DFT results

Compound & Space group & System & Functional & Remark & Result \\
\hline
Heusler AlCu$_{2}$Sc & - & - & r2SCAN meta-GGA & - & density 5.67 g/cm³; energy above competing phases -18 meV/atom; cohesive energy 4.29 eV/atom; states at Fermi level 0.36 per eV per atom \\
NaGe$_{2}$N$_{3}$ & Cc & - & r2SCAN meta-GGA & - & volume 12 Å³/atom \\
H in Al–10000 ppm Sc at 150 °C & - & - & PBE with harmonic transition-state theory and trapping & - & log10 of the apparent D in m²/s -9.917 \\
UPd3S4 & Pm-3n & - & r²SCAN+rVV10 & - & volume 18 Å³/atom \\
Th-Al compound ThAl$_{2}$ & Fd$\bar{3}$m & - & r2SCAN meta-GGA & - & net moment 0.0 μB/atom \\
ordered In$_{0.5}$Al$_{1.5}$O$_{3}$ & Pna2$_{1}$ & - & r2SCAN meta-GGA & - & density 4.81 g/cm³; energy above competing phases 43 meV/atom; cohesive energy 5.92 eV/atom \\
Li3TeI & P-3m1 & - & r²SCAN+rVV10 & - & net moment 0.0 μB/atom \\
Ti3SiC2 & P63/mmc & - & r2SCAN meta-GGA & - & energy of formation -0.9 eV/atom \\
ThPbSi$_{2}$O$_{8}$ & I$\bar{4}$m2 & - & r²SCAN+rVV10 & - & volume 13 Å³/atom \\
1.15 µm, 1×10¹⁵ cm⁻³ doped Al$_{3}$InAs$_{4}$ layer & - & - & golden-rule ionisation rates on PBE orbitals with energies matched to HSE06 & - & electrons' ionisation threshold 3.34 eV \\
Ru2Pd3 & R-3m & - & r2SCAN meta-GGA & - & net moment 0.0 μB/atom \\
Te & R-3m & - & r²SCAN+rVV10 & - & net moment 0.0 μB/atom \\
threefold vacancy beside Si in HfO2 at Δμ(O) = −3 eV & - & - & VASP (PBEsol, Makov-Payne) & - & depth of the first electron 1.07 eV; optical depth of the first electron 2.08 eV; binding energy 0.855 eV \\
double perovskite ErBa$_{2}$SbO$_{6}$ & - & - & r2SCAN meta-GGA & - & density 7.40 g/cm³; energy above competing phases -118 meV/atom \\
potassium trichloride & Pa$\bar{3}$ & - & r²SCAN+rVV10 & - & energy of formation -1.3 eV/atom \\
lithium magnesium oxide (Li$_{2}$MgO$_{2}$) & P$\bar{3}$m1 & face: (0 0 1) & r2SCAN meta-GGA & - & share of the equilibrium shape on {0001} 37 % \\
Al recoil in GaP under +1.9% strain & - & - & PBEsol with the dimer method & - & barrier against return 0.491 eV \\
WOSe$_{3}$ & P2/c & - & r²SCAN+rVV10 & - & density 6.43 g/cm³; energy above competing phases 132 meV/atom; cohesive energy 4.61 eV/atom \\
WSe$_{2}$ grown in a hydrogen ambient (10^−3.5 bar, 1100 °C, anion share 0.3) with As at a doping level of 10^17.1 cm⁻³ and given a post-growth anneal at 425 °C & - & - & VASP (PBEsol with hybrid band edges) & in holes, at the solubility limit & log10 of the doping limit per cm³ 18.44 \\
rubidium aluminum molybdate & P$\bar{3}$m1 & - & PBE0 & - & calculated band gap 6.4 eV \\
zirconium nitride (Zr$_{8}$N$_{5}$) & P$\bar{4}$m2 & - & r2SCAN meta-GGA & - & energy of formation -1.5 eV/atom \\
sodium mercury oxide (Na$_{2}$HgO$_{2}$) & I4/mmm & - & HSE06 hybrid DFT & - & calculated band gap 2.9 eV \\
platinum monoboride & P6$_{3}$/mmc & (20$\bar{2}$1)-oriented surface & DFT (PBE) & - & surface energy 0.5 J/m2 \\
ZnLa$_{3}$O$_{5}$Cl & P4/nmm & - & r2SCAN meta-GGA & - & density 6.15 g/cm³; energy above competing phases 50 meV/atom; cohesive energy 6.05 eV/atom \\
silver mercury oxide (Ag$_{2}$HgO$_{2}$) & P4$_{3}$2$_{1}$2 & - & r2SCAN meta-GGA & - & density 9.19 g/cm³; energy above competing phases -19 meV/atom; cohesive energy 2.65 eV/atom \\
Lu-Ir-Bi compound Lu$_{2}$Ir$_{2}$Bi & I4/mmm & - & r²SCAN+rVV10 & - & density 13.70 g/cm³; cohesive energy 5.87 eV/atom; states at Fermi level 0.56 per eV per atom \\
BaTaO2N & P4/mmm & - & r²SCAN+rVV10 & - & net moment 0.0 μB/atom \\
osmium iridium boride (Os$_{3}$IrB$_{4}$) & P$\bar{6}$m2 & - & r2SCAN meta-GGA & - & calculated band gap 0.0 eV \\
Rh(HF2)F2 & P21/c & - & r2SCAN meta-GGA & - & density 4.53 g/cm³; energy above competing phases 17 meV/atom; cohesive energy 3.62 eV/atom \\
h-boron nitride & P6$_{3}$/mmc & - & DD-r²SCANH & - & excess of the least direct gap over the band gap by DD-r2SCANH 0.53 eV \\
TaGdCa$_{2}$O$_{6}$ double perovskite & - & - & r2SCAN meta-GGA & - & energy of formation -3.4 eV/atom \\
Cu: the Cu(111) surface with 2 Si and 2 H added, structure 2f2514 & - & - & our DFT code (PBEsol) & - & energy from the start -1.40 eV \\